With DFT (LDA), we obtain for GaAlO3 in R3 (remark: doubtful: it includes the strain energy of another functional's geometry) an energy relative to the R3c order of 6.733 meV/atom.